| formula | space group | theory | bulk modulus B [GPa] |
|---|---|---|---|
| Sn2Ge2SSeTe2 | R3m | PET-OMat-S (machine-learned potential) | 29 |
| rhombohedral As₄Se₃ | R-3m | rev-vdW-DF2 | 47 |